First-principles data

Q: What does HSE06 give for orthorhombic ScCoP in Pnma?
A: The calculated band gap is 0.00 eV.

Q: What does r²SCAN-L give for orthorhombic MgLaNiAl in Cmc21?
A: The calculated band gap is 0.00 eV.

Task: estimate the r²SCAN result for the (110) surface of V3PdCu in I4mm (8.5 Å film).
Answer: calculated band gap 0.00 eV

Task: estimate the HSE06 result for the (010) surface of CoAsS in Pmn21 (18.1 Å film).
Answer: calculated band gap 0.00 eV
In experiments on bulk CoAsS (cobaltite, Pca21), the band gap is 0.5 eV.

Task: estimate the r²SCAN result for tetragonal La4InSnGe4 in P4/m.
Answer: calculated band gap 0.00 eV

Task: estimate the PBEsol result for the tetragonal Y4Ga2O(100) surface in I4/mmm (9.0 Å film).
Answer: calculated band gap 0.00 eV

Q: What does DD-RSH-CAM give for rhombohedral Ca6MoWO12 in R-3?
A: The calculated band gap is 5.59 eV.

Q: What does HISS give for tetragonal La4YSn3 in I4/mcm?
A: The calculated band gap is 0.00 eV.